Calculated properties

Crystal, Symmetry, Functional, Average volume per atom [Å3/atom]
TiGeSi, Fdd2, PET-OMAD-S (machine-learned potential), 14.6